| formula | system | functional | remark | core-level C 1s binding-energy shift (relative to C bonded to 2 H, C and I in gaseous EtI) [eV] |
|---|---|---|---|---|
| amorphous SiO2 surface with OH at an areal density of 4.1 nm⁻² | C atom (in a molecule with no bond to the surface; bonded to 2 H, C and I) of intact adsorbed EtI, coverage 0.69 per nm² | PBEsol ΔSCF on r2SCAN+rVV10 geometries | not checked against measurements; one small patch, and a learned potential made the glass; the surface is metastable, as it has a lower form | -0.66 |